Compound  Space group  Case  Method  Remark  Result
TaW3Cu2 intermetallic  Cmmm  [010] axis strained uniaxially by +1.5%  HSE06  -  density of states within about 0.2 eV of the Fermi energy 0.565 states/eV per atom; energy relative to the unstrained structure 2.819 meV per atom; axial stress under uniaxial loading (tensile positive) 4.166 GPa
In5CN4  I4/m  (110) biaxial strain, ε_∥ = +2.25%, ε_⊥ = 0  r2SCAN  -  density of states within about 0.2 eV of the Fermi energy 0.489 states/eV per atom; energy relative to the unstrained structure 14.80 meV per atom; average in-plane stress (tensile positive) 8.019 GPa
rutile vanadium(IV) oxide  P42/mnm  -  optB86b-vdW  -  density of states within about 0.2 eV of the Fermi energy 0.520 states/eV per atom; spin polarisation in the vicinity of the Fermi level 91.28 %; largest atomic spin magnetic moment 1.023 Bohr magnetons
ordered Sn0.2Ge0.4Si0.4  Imm2  -  PBEsol  -  density of states within about 0.2 eV of the Fermi energy 0.034 states/eV per atom
Ag2Cu5 intermetallic  I4/mmm  initialized in the I4/mmm phase  vdW-DF-C09  -  density of states within about 0.2 eV of the Fermi energy 0.287 states/eV per atom
Mn2Ru5Co intermetallic  P3m1  -  PBEsol  -  density of states within about 0.2 eV of the Fermi energy 1.045 states/eV per atom; spin polarisation in the vicinity of the Fermi level 3.62 %; largest atomic spin magnetic moment 0.597 Bohr magnetons
ordered Sn0.6Si0.1Ge0.3  Imm2  under an applied pressure of 0.5 GPa  LDA  -  density of states within about 0.2 eV of the Fermi energy 0.112 states/eV per atom
Fe3Co3Ni2 intermetallic  P4mm  -  r2SCAN  -  density of states within about 0.2 eV of the Fermi energy 0.560 states/eV per atom; spin polarisation in the vicinity of the Fermi level -51.41 %; largest atomic spin magnetic moment 3.158 Bohr magnetons
PdIn intermetallic  Pm-3m  (110) biaxial strain, ε_∥ = +3.6%, ε_⊥ = 0  PBEsol  -  density of states within about 0.2 eV of the Fermi energy 0.394 states/eV per atom; avg. Fermi velocity v_F 9.103 10⁵ m/s; energy relative to the unstrained structure 34.50 meV per atom; average in-plane stress (tensile positive) 8.514 GPa
Nb3Co2NiSi3  P3m1  -  r2SCAN+rVV10  -  density of states within about 0.2 eV of the Fermi energy 0.356 states/eV per atom
HgGe2SnS4  Cmmm  -  PBEsol  -  density of states within about 0.2 eV of the Fermi energy 0.170 states/eV per atom
barium titanium phosphide (BaTiP2)  R-3m  -  HSE06  -  density of states within about 0.2 eV of the Fermi energy 0.144 states/eV per atom; G_VRH 42.92 GPa; Young's modulus (Voigt–Reuss–Hill average) 108.3 GPa; single-crystal elastic constant C11 119.8 GPa; single-crystal elastic constant C12 39.07 GPa; single-crystal elastic constant C13 54.68 GPa
Sr2Ga2Bi intermetallic  Cmmm  +1% (001) biaxial strain  PBEsol  -  density of states within about 0.2 eV of the Fermi energy 0.602 states/eV per atom; energy relative to the unstrained structure 1.407 meV per atom; average in-plane stress (tensile positive) 0.737 GPa
LuNiSi  I41md  -  LDA+U  -  density of states within about 0.2 eV of the Fermi energy 0.660 states/eV per atom
cobalt nickel germanide (CoNi2Ge)  P4/mmm  -  AM05  -  density of states within about 0.2 eV of the Fermi energy 1.186 states/eV per atom; avg. Fermi velocity v_F 1.500 10⁵ m/s; spin polarisation in the vicinity of the Fermi level -23.80 %; largest atomic spin magnetic moment 0.379 Bohr magnetons
InGa2B2Bi5  R3m  -  TASK  -  density of states within about 0.2 eV of the Fermi energy 0.140 states/eV per atom
Nb4Mo3Ru  Pmmm  +2% biaxial strain in the (001) plane  r2SCAN-L  -  density of states within about 0.2 eV of the Fermi energy 0.623 states/eV per atom
VAu intermetallic  P4/mmm  [001] axis strained uniaxially by +1.5%  PBEsol  -  density of states within about 0.2 eV of the Fermi energy 1.191 states/eV per atom; avg. Fermi velocity v_F 3.528 10⁵ m/s; energy relative to the unstrained structure 1.122 meV per atom; axial stress under uniaxial loading (tensile positive) 2.108 GPa
B19 MoRh  -  -  PBEsol  -  density of states within about 0.2 eV of the Fermi energy 0.782 states/eV per atom; avg. Fermi velocity v_F 5.107 10⁵ m/s
ordered MnSe0.75S0.25  P-43m  -  PBEsol+SOC  not the ground state  density of states within about 0.2 eV of the Fermi energy 0.544 states/eV per atom; largest atomic spin magnetic moment 4.242 Bohr magnetons; max. abs. orbital moment on a single atom 0.015 Bohr magnetons
molybdenum tantalum sulfide (MoTaS4)  P-6m2  [0001] axis strained uniaxially by -1%  rev-vdW-DF2  -  density of states within about 0.2 eV of the Fermi energy 0.410 states/eV per atom
InMn2Rh3 intermetallic  P4/mmm  [001] axis strained uniaxially by -1.6%  EV93  -  density of states within about 0.2 eV of the Fermi energy 0.646 states/eV per atom; spin polarisation in the vicinity of the Fermi level 70.12 %; largest atomic spin magnetic moment 3.539 Bohr magnetons
Cu3Al5  C2/m  -  r2SCAN  -  density of states within about 0.2 eV of the Fermi energy 0.310 states/eV per atom
ordered CuZnS0.5Se1.5  Cmmm  -  HSE06  -  density of states within about 0.2 eV of the Fermi energy 0.231 states/eV per atom